1. Y2IrNi (space group Fm-3m), Zr substituting for Y, 1 in 16: BEEF-vdW density of states within about 0.4 eV of the Fermi level 0.575 states/eV per atom